According to phonons alone in r2SCAN, at 300 K, cubic LaPd3S4 (space group Pm-3n, #223) (spin-orbit: if heavy) has a phonon-limited electrical resistivity at 300 K of 79.04 micro-ohm cm and an electron λ_mfp (300 K, r2SCAN, any SOC correction applied) of 4.9 nm.
According to phonons alone in r2SCAN, at 300 K, AlB2-type VB2 (space group P6/mmm) (spin-orbit: if heavy) has a phonon-limited electrical resistivity at 300 K of 8.04 micro-ohm cm and an electron λ_mfp (300 K, r2SCAN, any SOC correction applied) of 9.6 nm. In the lab, it shows a resistivity of 16 μΩ cm (AlB2 type, 293 K).
According to phonons alone in r2SCAN, at 300 K, orthorhombic CaPdGa (space group Pnma, #62) (spin-orbit: if heavy) has a phonon-limited electrical resistivity at 300 K of 30.28 micro-ohm cm and an electron λ_mfp (300 K, r2SCAN, any SOC correction applied) of 5.8 nm.